{"compound": "ErH2/β-Ga2O3 (100)", "method": "DFT (r2SCAN)", "interface energy per unit area [J m⁻²]": -3.11}
{"compound": "single-layer BiOCl supported on 1T-TaS2", "method": "r2SCAN+rVV10 with HSE06 band edges", "remark": "this method failed a lab check: a barrier's change between two contacts, against spectra", "p-SBH [eV]": 2.891}
{"compound": "single-layer PbI2 supported on Mg (0001)", "method": "r2SCAN+rVV10", "unrelaxed work of separation W_sep [J m⁻²]": 0.193, "out-of-plane spacing between the 2D layer and the electrode [Å]": 3.674, "contact work function [eV]": 3.913, "VL shift on addition of the two-dimensional layer [eV]": -0.057}
{"compound": "Pt (111)/CaO (001)", "method": "r2SCAN+rVV10", "remark": "this method failed a lab check: a work of adhesion's change between two substrates", "work of separation [J m⁻²]": 1.19, "Wad (capped at 2γ_metal) [J m⁻²]": 1.19, "Young–Dupré contact angle [°]": 116}
{"compound": "largely disordered Zr3Ni–amorphous HfO2 interface, with 2 O/nm² at the interface", "method": "DFT (r2SCAN)", "remark": "a learned potential made the glass; this method failed its lab check", "gate electrode EWF [eV]": 3.630}
{"compound": "fcc Ni (100) grown on cubic TiC (100)", "method": "r2SCAN+rVV10", "work of separation [J m⁻²]": 3.50, "shortest interfacial contact distance [Å]": 1.99, "work function difference (film minus the substrate) [eV]": 0.54}
{"compound": "monoclinic CoGe (100) grown on fcc Cu (110)", "method": "r2SCAN+rVV10", "work of separation [J m⁻²]": 3.72, "shortest interfacial contact distance [Å]": 2.51, "work function difference (film minus the substrate) [eV]": 0.16}
{"compound": "amorphous LuTaO4/GaN", "method": "r2SCAN with hybrid band edges", "remark": "a learned potential made the glass", "valence band offset (semiconductor relative to the insulator) [eV]": 1.137}
{"compound": "amorphous Al0.5Ga0.5O1.09N0.27/4H-SiC", "method": "r2SCAN with hybrid band edges", "remark": "a learned potential made the glass; this method failed a lab check: barrier for electrons", "conduction band offset (insulator relative to the semiconductor) [eV]": -0.413}
{"compound": "fcc Au (110) grown on rhombohedral GaF3 (10-14)", "method": "r2SCAN+rVV10", "remark": "this method failed a lab check: work of separation", "work of separation [J m⁻²]": 0.62}
{"compound": "PdTe2/6H-SiC (000-1)", "method": "DFT (r2SCAN)", "interface energy per unit area [J m⁻²]": 1.25}
{"compound": "hexagonal NbAu2 (11-20) grown on monoclinic Ba3As14 (010)", "method": "r2SCAN+rVV10", "remark": "this method failed a lab check: work of separation", "work of separation [J m⁻²]": 2.10}
{"compound": "InGaN (In content 6.25%)–AlGaN (Al content 56.25%) heterointerface on a (0001) GaN substrate", "method": "HSE06 + SOC", "conduction band offset (second layer relative to the first layer) [eV]": 0.826, "calculated band gap Eg of the first layer [eV]": 2.962, "calculated band gap Eg of the second layer [eV]": 4.217}
{"compound": "rhombohedral MgAl2Se4 (0001) grown on orthorhombic ScAlN2 (010) [wurtzite (10-10)]", "method": "r2SCAN+rVV10", "work of separation [J m⁻²]": 0.49, "shortest interfacial contact distance [Å]": 3.14, "interface dipole (ID) [eV]": 0.02}
{"compound": "Im-3m Mo(100) on Pca21 ZrO2(100)", "method": "r2SCAN+rVV10", "remark": "this method failed a lab check: work of separation", "work of separation [J m⁻²]": 2.44}
{"compound": "B on the shared Ge/Si sublattice at the interface of Ti5Si3(0001) with Si0.5Ge0.5(111)", "system": "sheet concentration of 1.88×10¹⁴ atoms/cm²", "method": "DFT (r2SCAN)", "remark": "another sort of site lies lower; the contact is strongly strained; an idealized interface; this method failed its lab check", "dopant energy on the Ge sublattice deep inside Si0.5Ge0.5, relative to the primary interface site [eV]": 1.43, "dopant energy on the Si sublattice deep inside Si0.5Ge0.5, relative to the primary interface site [eV]": 1.33, "energy at the Si site in the sixth atomic layer of Si0.5Ge0.5 relative to the main interface site [eV]": 1.15, "relative energy ΔE at the substitutional Si site in the third atomic layer of Si0.5Ge0.5 (main interface site taken as zero) [eV]": 0.80, "substitutional impurity energy on the silicon site in the second atomic plane of Si0.5Ge0.5, referenced to the principal interface site [eV]": 0.31, "energy on the Ge site in the first atomic layer of Si0.5Ge0.5 relative to the main interface site [eV]": 0.57}
{"compound": "single-layer MoSi2N4 supported on HfTe2", "method": "r2SCAN+rVV10", "unrelaxed work of separation W_sep [J m⁻²]": 0.271, "out-of-plane spacing between the 2D layer and the electrode [Å]": 3.531, "contact work function [eV]": 4.846, "VL shift on addition of the two-dimensional layer [eV]": -0.135}
{"compound": "amorphous Si0.8Ga0.2O1.9/GaAs", "method": "r2SCAN with hybrid band edges", "remark": "a learned potential made the glass; this method failed its lab check", "conduction band offset (insulator relative to the semiconductor) [eV]": 2.78, "valence band offset (semiconductor relative to the insulator) [eV]": 4.208}
{"compound": "crystalline AgMo on amorphous HfO2 with 4.5 O/nm² between them", "method": "r2SCAN with HSE06 band edges", "remark": "a learned potential made the glass; doubtful", "p-SBH [eV]": 3.357}
{"compound": "ScAl3 on 6H-SiC(000-1)", "method": "r2SCAN with HSE06 band edges", "remark": "this method failed its lab check", "n-SBH [eV]": 0.93, "p-SBH [eV]": 1.98}
{"compound": "amorphous La0.9Ti0.1O1.55/GaN", "method": "r2SCAN with hybrid band edges", "remark": "a learned potential made the glass", "valence band offset (semiconductor relative to the insulator) [eV]": 0.11}
{"compound": "crystalline RuW–amorphous ZrO2 interface, with 7 O/nm² at the interface", "method": "DFT (r2SCAN)", "remark": "a learned potential made the glass", "Φm of the separated electrode [eV]": 5.812, "unrelaxed work of separation [J m⁻²]": 2.648}
{"compound": "amorphous Al2Mg2O5/single-layer MoSe2", "method": "DFT (r2SCAN)", "remark": "a learned potential made the glass; this method failed its lab check", "insulator mass density ρ [g/cm3]": 2.834, "high-frequency dielectric constant of the insulator": 2.681}
{"compound": "film of C49 ZrSi2 (001) on tetragonal BaTe2 (100)", "method": "r2SCAN+rVV10 with HSE06 band edges", "remark": "this method failed a lab check: a barrier's change between two metals on one substrate", "n-SBH [eV]": 1.11, "p-SBH [eV]": -0.03}